*NH₂ → *NH + *H on theta-CuAl₂(001) (Al-terminated) was studied in rev-vdW-DF2 (remark: not checked against measurements), where its reaction energy with each species adsorbed separately equals -0.17 eV. Within RPBE//rev-vdW-DF2, the reaction MoCl5* + SiH3* → MoCl4* + SiH3Cl* on Si-terminated hexagonal MoSi2(10-11) (remark: this method puts whole depositions too far uphill; the surface itself rearranges) is found to have a reaction energy with each species adsorbed separately of -0.10 eV. Within optB88-vdW//rev-vdW-DF2, AlF₃(a) → AlF₂(a) + F(a) on the W(110) facet (remark: this method puts whole depositions too far uphill) is found to have a reaction energy with each species adsorbed separately of 0.53 eV. The reaction N-H* + Ru(EtCp)(dmpd) → N-Ru(EtCp)* + Hdmpd (Ru(EtCp)(dmpd) = (2,4-dimethylpentadienyl)(ethylcyclopentadienyl)ruthenium) on AlN(0001) with θ(NH₂) = 0.75 and θ(NH₃) = 0.25 per top-layer Al atom (in-plane cell area 1.00 nm²) was studied in rev-vdW-DF2//r2SCAN+rVV10 (remark: not checked against measurements; the polar slab has an unscreened field), where its E(separated products) − E(separated reactants) equals 0.49 eV.